Computed values

crystal	symmetry	method	net magnetization [μB per atom]
Mn2AuC	C2/m	DFT-HSE06	1.72
VSn2S2Se4	P3m1	rev-vdW-DF2	0.12